ordered Ge0.4Si0.6(110) slab (C2/c), hydrogen-terminated film, 9.3 Å thick; HSEsol; calculated band gap 1.9 eV